DFT results

With DFT (PBEsol), we obtain for IrSbTe (space group Pca21) a bulk modulus of 139 GPa.
Calculations on ordered Cs0.5Rb1.5Se (space group P-4m2, tetragonal) with DFT (PBEsol) yield a bulk modulus of 15 GPa.
With HSE12, we obtain for BaLaZnIn3 (space group P3m1) a cell volume per atom of 29.9 Å3/atom.
Calculations on CdZn5Te6 (space group P3m1) with EV93 yield a mean high-frequency relative permittivity of 7.801 and a directionally averaged long-wavelength refractive index of 2.793.
With r2SCAN meta-GGA, we obtain for TiZrSb (space group I4/mmm, tetragonal) a cell parameter a of 4.084 Å, a c lattice constant of 15.12 Å, a density of 6.869 g/cm3, an average nearest-neighbor distance of 2.803 Å and a mean nearest-neighbour (NN) distance of antimony for a coordination number of 9 of 2.944 Å.
Calculations on Ta2RuRh (space group Fm-3m, cubic) with DFT-LDA (remark: without LO-TO splitting) yield a highest optical phonon frequency at Γ of 132 cm^-1.
Calculations on VMo3 (space group Fm-3m, cubic) with PET-OMat-S (machine-learned potential) yield an enthalpy of formation of -0.09 eV/atom.
With LDA (VWN), we obtain for Ti2ZnGe3 (space group Amm2, orthorhombic) a calculated band gap of 0.00 eV.